First-principles data

Formula; Space group; System; Functional; Result; measured
PdNbTi2; No. 225; -; optB86b-vdW; "density of states within about 0.2 eV of the Fermi level 1.065 states/eV per atom; mean Fermi velocity 2.713 10⁵ m/s"; -
AlCuAg; No. 164; at the lattice parameters of PtCuAl; HSE12; density of states within about 0.2 eV of the Fermi level 0.152 states/eV per atom; -
TiIn; P4/mmm; -; DFT-r2SCAN; volume 19.0 Å³/atom; -
Hf3SnS8; P2; -; TPSS; hole mass (harmonic mean over directions) 0.382 m_e; -
LaCaSi4; I-4m2; -; r²SCAN+SOC; formation energy -0.57 eV/atom; -
ZrLi2P2; No. 164; -; OFR2; density of states within about 0.2 eV of the Fermi level 0.077 states/eV per atom; -
HfTiMnAu; P4mm; on the lattice of HfTiMnNi; DFT-r2SCAN; calculated band gap 0.00 eV; -
Al4SrS7; No. 15; uniaxial [010] strain of -1%; DD-RSH-CAM; calculated smallest direct gap 4.778 eV; -
Pb3CdS3Se; No. 160; -; DFT-PBEsol; bulk modulus 63 GPa; -
chalcopyrite magnesium silicon phosphide; -; applied [100]–[001] shear of +1.5%; DFT-HSE06; calculated smallest direct gap 1.983 eV; unstrained MgSiP2 (chalcopyrite, I-42d): band gap = 2.03 eV (298 K, pseudodirect, E perpendicular to c, photoconductivity)
Y2Ge; No. 166; -; DFT-HSE06; "density of states within about 0.2 eV of the Fermi level 0.504 states/eV per atom; mean Fermi velocity 3.461 10⁵ m/s"; -
Al2Fe2La2C; No. 12; -; HISS; calculated band gap 0.00 eV; -